Computed values

Gallium-site magnesium in Ca1 Ga2 O4 (space group Pna2_1, #33) (4a position with (x, y, z) = (0.15, 0.24, 0.35)) was studied in r2SCAN with HSE06 band edges, where its unpaired electrons (charge +2) equals 1, its unpaired electrons (charge 0) equals 1 and its unpaired electrons (charge -1) equals 0.00.

Within r2SCAN with HSE06 band edges, scandium-site magnesium in O6 Sc2 Te1 (space group P4_2/mnm, #136) (remark: further charges may be stable) is found to have a unpaired electrons (charge 0) of 1 and a unpaired electrons (charge -1) of 0.00.

Gallium-site iron in ordered Ga0.5Al0.5N (space group Pmc2_1, #26) was studied in r2SCAN with HSE06 band edges, where its unpaired electrons (charge +2) equals 3, its unpaired electrons (charge +1) equals 4, its unpaired electrons (charge 0) equals 5 and its unpaired electrons (charge -1) equals 4.

Within r2SCAN with HSE06 band edges, gallium-site nickel in luzonite-type In0.25Ga0.75P (space group P-43m, #215) is found to have a unpaired electrons (charge 0) of 3, a unpaired electrons (charge -1) of 2 and a unpaired electrons (charge -2) of 1.

A native zirconium interstitial in c-Zr3N4 (space group I-43d, #220) was studied in r2SCAN with HSE06 band edges (remark: further charges may be stable), where its unpaired electrons (charge +4) equals 0.00, its unpaired electrons (charge +2) equals 0.00 and its unpaired electrons (charge +1) equals 1.

Within r2SCAN with HSE06 band edges, hydrogen in an interstitial position in Ge1 Li2 O3 (space group Cmc2_1, #36) is found to have a unpaired electrons (charge +1) of 0.00, a unpaired electrons (charge 0) of 1 and a unpaired electrons (charge -1) of 0.00.

Scandium on the bismuth site in Bi1 O4 Sc1 (space group Cmmm, #65) was studied in r2SCAN with HSE06 band edges, where its unpaired electrons (charge +2) equals 2, its unpaired electrons (charge 0) equals 0.00, its unpaired electrons (charge -1) equals 1 and its unpaired electrons (charge -2) equals 0.00.

F on S's site in 3R β-CuSCN (space group R3m) was studied in r2SCAN with HSE06 band edges (remark: further charges may be stable), where its unpaired electrons (charge 0) equals 1 and its unpaired electrons (charge -1) equals 0.00.

Phosphorus-site carbon in ordered CdSn0.5Si0.5P2 (space group I-4, #82) was studied in r2SCAN with HSE06 band edges (remark: further charges may be stable), where its unpaired electrons (charge 0) equals 1 and its unpaired electrons (charge -1) equals 0.00.

Within r2SCAN with HSE06 band edges, nitrogen-site carbon in Ga2 Ge1 Mg1 N4 (space group I-42m, #121) is found to have a unpaired electrons (charge +1) of 0.00, a unpaired electrons (charge 0) of 1 and a unpaired electrons (charge -1) of 0.00.

Within r2SCAN with HSE06 band edges, a native oxygen interstitial in Ga1 In1 O3 (space group R-3, #148) is found to have a unpaired electrons (charge +3) of 1, a unpaired electrons (charge +2) of 0.00, a unpaired electrons (charge +1) of 1, a unpaired electrons (charge 0) of 0.00 and a unpaired electrons (charge -2) of 0.00.

Within r2SCAN with HSE06 band edges, N on O's site in clinopyroxene MgGeO3 (space group C2/c) (site 8f at 0.14 0.43 0.6) is found to have a unpaired electrons (charge +1) of 0.00, a unpaired electrons (charge 0) of 1 and a unpaired electrons (charge -1) of 0.00.

Within r2SCAN with HSE06 band edges, aluminum-site silicon in Al4 O7 Sr1 (space group C2/c, #15) (8f site at (0.17, 0.09, 0.79)) (remark: further charges may be stable) is found to have a unpaired electrons (charge +1) of 0.00 and a unpaired electrons (charge 0) of 1.

Within r2SCAN with HSE06 band edges, magnesium-site chromium in As2 Ge1 Mg1 (space group I-42d, #122) is found to have a unpaired electrons (charge +1) of 3, a unpaired electrons (charge 0) of 4 and a unpaired electrons (charge -1) of 5.

Within r2SCAN+rVV10 with HSE06 band edges, tin-site antimony in stannite Cu2CdSnTe4 is found to have a unpaired electrons (charge +1) of 0.00 and a unpaired electrons (charge 0) of 1.

Sulfur-site chlorine in K1 Nb1 S2 (space group P6_3/mmc, #194) was studied in r2SCAN with HSE06 band edges, where its unpaired electrons (charge +1) equals 0.00 and its unpaired electrons (charge 0) equals 1.

Within r2SCAN with HSE06 band edges, tantalum-site gallium in B-Ta2O5 (remark: further charges may be stable) is found to have a unpaired electrons (charge 0) of 0.00, a unpaired electrons (charge -1) of 1 and a unpaired electrons (charge -2) of 0.00.

Within r2SCAN+rVV10 with HSE06 band edges, interstitial F in BaSb2F12 (space group P-1) is found to have a unpaired electrons (charge +1) of 0.00, a unpaired electrons (charge 0) of 1 and a unpaired electrons (charge -1) of 0.00.

Within r2SCAN with HSE06 band edges, barium-site potassium in Ba2 H1 N1 (space group R-3m, #166) is found to have a unpaired electrons (charge +2) of 1 and a unpaired electrons (charge -1) of 0.00.

A calcium-site vacancy in Ca3 O7 Ti2 (space group Cmc2_1, #36) (crystallographic site 8b, atomic coordinates (0.19, 0.24, 0.08)) was studied in r2SCAN with HSE06 band edges, where its unpaired electrons (charge +3) equals 1, its unpaired electrons (charge +2) equals 0.00, its unpaired electrons (charge +1) equals 1, its unpaired electrons (charge 0) equals 0.00 and its unpaired electrons (charge -2) equals 0.00.

A magnesium-site vacancy in Bi2 Mg1 O5 (space group Pbca, #61) was studied in r2SCAN with HSE06 band edges (remark: further charges may be stable), where its unpaired electrons (charge +3) equals 1, its unpaired electrons (charge 0) equals 0.00 and its unpaired electrons (charge -2) equals 0.00.

Within r2SCAN with HSE06 band edges, indium on the molybdenum site in In2 Mo1 O6 (space group P4_2/mnm, #136) is found to have a unpaired electrons (charge 0) of 1, a unpaired electrons (charge -1) of 0.00, a unpaired electrons (charge -2) of 1 and a unpaired electrons (charge -3) of 0.00.

Interstitial O in Zn4P6ON12 (space group I-43m) was studied in r2SCAN with HSE06 band edges, where its unpaired electrons (charge 0) equals 0.00, its unpaired electrons (charge -1) equals 1 and its unpaired electrons (charge -2) equals 0.00.

A gallium-site vacancy in As4 Cd1 Ga4 Se1 (space group R3m, #160) (3a position with (x, y, z) = (0, 0, 0.2)) was studied in r2SCAN with HSE06 band edges (remark: further charges may be stable), where its unpaired electrons (charge +1) equals 0.00, its unpaired electrons (charge -2) equals 1 and its unpaired electrons (charge -3) equals 0.00.

Lanthanum-site zirconium in Ga1 La3 Se7 Zn1 (space group P6_3, #173) was studied in r2SCAN+rVV10 with HSE06 band edges (remark: further charges may be stable), where its unpaired electrons (charge +1) equals 0.00, its unpaired electrons (charge 0) equals 1 and its unpaired electrons (charge -2) equals 1.

Within r2SCAN with HSE06 band edges, Ce on La's site in LaTmO3 (space group Pnma) is found to have a unpaired electrons (charge +1) of 0.00, a unpaired electrons (charge 0) of 1 and a unpaired electrons (charge -1) of 2.

Within r2SCAN with HSE06 band edges, an iridium-site vacancy in ullmannite-type BiIrSe (remark: further charges may be stable) is found to have a unpaired electrons (charge 0) of 1, a unpaired electrons (charge -1) of 2, a unpaired electrons (charge -2) of 1 and a unpaired electrons (charge -3) of 0.00.

Interstitial O in Bi2Al4O9 (space group Pbam) was studied in r2SCAN with HSE06 band edges (remark: further charges may be stable), where its unpaired electrons (charge 0) equals 0.00, its unpaired electrons (charge -1) equals 1 and its unpaired electrons (charge -2) equals 0.00.

Sulfur-site nitrogen in ordered Hg0.5Zn0.5S (space group Cm, #8) (2a position with (x, y, z) = (0.93, 0, 0.32)) was studied in r2SCAN with HSE06 band edges, where its unpaired electrons (charge +3) equals 2, its unpaired electrons (charge +2) equals 1, its unpaired electrons (charge +1) equals 0.00 and its unpaired electrons (charge -1) equals 0.00.

Interstitial O in NaErO2 (space group C2/c) was studied in r2SCAN with HSE06 band edges, where its unpaired electrons (charge +1) equals 1, its unpaired electrons (charge 0) equals 0.00, its unpaired electrons (charge -1) equals 1 and its unpaired electrons (charge -2) equals 0.00.

Antimony-site nitrogen in half-Heusler HfCoSb was studied in r2SCAN with HSE06 band edges (remark: further charges may be stable), where its unpaired electrons (charge +2) equals 2, its unpaired electrons (charge -1) equals 1, its unpaired electrons (charge -2) equals 0.00, its unpaired electrons (charge -3) equals 1 and its unpaired electrons (charge -4) equals 0.00.

Within r2SCAN with HSE06 band edges, interstitial Pd in PdTiO4 (space group I41md) (remark: further charges may be stable) is found to have a unpaired electrons (charge +4) of 0.00 and a unpaired electrons (charge +3) of 1.